orthorhombic La2GaBi (Cmcm, no. 63) by r²SCAN+rVV10 → nearest neighbours (Ga–Ga) 2.80 Å, nearest neighbours (La–Bi) 3.24 Å
K5BaZrAs4 (Cc) by r²SCAN+rVV10 → magnetic moment 0.09 μB per atom
tetragonal W2MnNi9 (P4/mmm, no. 123) by r2SCAN → magnetic moment 0.58 μB per atom
monoclinic K3YPu2O9 (C2, no. 5) by r²SCAN+U → formation energy -2.71 eV per atom